Compound	Space group	Method	Result
trigonal OsAgNaBr<sub>6</sub>	P-31c, trigonal	r²SCAN+rVV10 shifted to the HSE06 gap	ordinary-ray index of refraction at a wavelength of 589 nm 2.30; refractive index along the c axis at 589 nm 2.91
monoclinic GdLi<sub>3</sub>I<sub>2</sub>Br<sub>4</sub>	C2, monoclinic	r²SCAN+rVV10 shifted to the HSE06 gap	index of refraction at 589 nm for light polarized 51° from the c-axis 1.88; refractive index along the b axis at 589 nm 1.90; refractive index for 589 nm light polarised at an angle of 33° to the a-axis 1.93